Computed values

crystal, symmetry, system, theory, adsorption energy of the undissociated N₂ molecule with the r²SCAN meta-GGA [eV]
Li₆Zn₂P, P3̄m1, (0001) slab, r2SCAN, -0.59
LaSn, Pnma, (410) slab, r2SCAN, -1.38
CeRh₃B, Pm3̄m, (100) slab, r2SCAN, -1.18
ScGe, Cmcm, (010) slab, r2SCAN, -0.55
Nd₁₁Ni₄In₉, Cmmm, (110) slab, r2SCAN, -3.07
Mo₂Mn₆Si₂B₃, Pmmn, (001) slab, r2SCAN, -1.11
ScCoGa, Pnma, (101) slab, r2SCAN, -1.46
Mn8Si2B3, Pmmn, (001) surface, r2SCAN, -0.96
Sr3Sn, Pnma, (001) surface, r2SCAN, -1.90
FeBe₂, P6₃/mmc, (0001) slab, r2SCAN, -0.65
CaThSi₂, C2/c, (001) slab, r2SCAN, -1.08
CeIr₃B, Cm, (001) slab, r2SCAN, -0.75
Y₂Sc₂SnSiO, P4/nmm, (001) slab, r2SCAN, -0.35
Sc₆SiSe₅, C2/m, (131) slab, r2SCAN, -0.45
Nd₃Ni₂In₂Sn₅, Cmmm, (151) slab, r2SCAN, -0.57
ScTiCo₂Si₂, Pmn2₁, (011) slab, r2SCAN, -1.27
Y5Rh4, Pnma, (010) surface, r2SCAN, -0.70
ZrZn₁₁, I4₁/amd, (100) slab, r2SCAN, -0.13
WNi9Zn2, I4/mmm, (001) surface, r2SCAN, -0.67
La6NiCu2Ge3, P21/m, (001) surface, r2SCAN, -3.05
TiAl₁₂, R3̄, (43̄1̄1) slab, r2SCAN, -0.61
Dy₂Au₂Sn, P4₂/mnm, (101) slab, r2SCAN, -0.64
Y₃₂RhBi₁₅Sb₁₆, Pm3̄m, (100) slab, r2SCAN, -1.52
NbCoSi, Pnma, (210) slab, r2SCAN, -1.06